First-principles data

We ran DFT-r2SCAN on ordered Hf2CoAs0.75P0.25 (Cm, no. 8) and found that its ⟨d⟩ from the Co site to its 9 NNs is 2.649 Å.